Computed values

Task: estimate the r2SCAN+rVV10 result for the reaction Cl* + H* → HCl(g) (recombinative desorption) at facing atoms of two dimer rows (Ge-Cl and Ge-H) on otherwise H-covered Si(001)-2×1 (2.36 nm² cell) (remark: a state with two lone dangling bonds may have a lower, spin-polarized form).
Answer: zero-point vibrational contribution to the energy of reaction to the separated products -0.06 eV

Q: What does r2SCAN+rVV10 give for the etch step (*Si)3SiCl + Cl2(g) → (*Si)2SiCl2 + *SiCl (Cl2 breaking the Si-Si back bond) on Si(111) terminated with one Cl per outermost Si atom (A = 1.15 nm² per surface cell) (remark: a ligand bridges two atoms, which the equation doesn't show)?
A: The ΔZPE of reaction (separated reactants → product) is 0.04 eV.